Computed values

compound & case & method & remark & result \\
\hline
gaseous AlBr3(NHMe2) & name: tribromo(dimethylamine)aluminium & G0W0@ωB97X-D3(BJ)//ωB97X-D3(BJ) & not checked against measurements & IE of occupied level 8, numbered from the top with degenerate levels merged 14.7 eV; IE of occupied level 9, numbered from the top with degenerate levels merged 15.0 eV; IE of occupied level 10, numbered from the top with degenerate levels merged 15.5 eV; IE of occupied level 11, numbered from the top with degenerate levels merged 16.9 eV; IE of occupied level 12, numbered from the top with degenerate levels merged 17.7 eV; IE of occupied level 13, numbered from the top with degenerate levels merged 18.8 eV \\
gaseous GeH2I2 & name: diiodogermane & G0W0@ωB97X-D3(BJ)//ωB97X-D3(BJ) & not checked against measurements & IE of occupied level 8, numbered from the top with degenerate levels merged 21.2 eV; IE of occupied level 9, numbered from the top with degenerate levels merged 22.2 eV \\
gaseous GaH3(py) & name: trihydrido(pyridine)gallium & G0W0@ωB97X-D3(BJ)//ωB97X-D3(BJ) & not checked against measurements & IE of occupied level 8, numbered from the top with degenerate levels merged 14.8 eV; IE of occupied level 9, numbered from the top with degenerate levels merged 15.8 eV; IE of occupied level 10, numbered from the top with degenerate levels merged 17.1 eV; IE of occupied level 11, numbered from the top with degenerate levels merged 17.2 eV; IE of occupied level 12, numbered from the top with degenerate levels merged 18.8 eV; IE of occupied level 13, numbered from the top with degenerate levels merged 21.5 eV \\
gaseous ZnCl(NH2) & name: amidochlorozinc & G0W0@ωB97X-D3(BJ)//ωB97X-D3(BJ) & not checked against measurements & IE of occupied level 8, numbered from the top with degenerate levels merged 24.5 eV; IE of occupied level 9, numbered from the top with degenerate levels merged 26.3 eV \\
gaseous MgH(NEtMe) & name: (ethylmethylamido)hydridomagnesium & G0W0@ωB97X-D3(BJ)//ωB97X-D3(BJ) & not checked against measurements & IE of occupied level 8, numbered from the top with degenerate levels merged 14.9 eV; IE of occupied level 9, numbered from the top with degenerate levels merged 15.6 eV; IE of occupied level 10, numbered from the top with degenerate levels merged 15.9 eV; IE of occupied level 11, numbered from the top with degenerate levels merged 19.2 eV; IE of occupied level 12, numbered from the top with degenerate levels merged 21.2 eV; IE of occupied level 13, numbered from the top with degenerate levels merged 24.1 eV \\